Ge, C_Ge center, at the measured lattice, charge 0, Td symmetry, local vibrational mode: the only one, 3-fold degenerate / RPBE / harmonic wavenumber (64-site cell, one k-point): 522 cm-1
ZnO / optB88-vdW//rev-vdW-DF2 (remark: not checked against measurements; has imaginary modes) / harmonic free energy of formation at 200 °C (from solid Zn and O2 gas at 1 bar): -1.371 eV/atom / harmonic free energy of formation at 300 °C (from solid Zn and O2 gas at 1 bar): -1.321 eV/atom / harmonic free energy of formation at 400 °C (from solid Zn and O2 gas at 1 bar): -1.271 eV/atom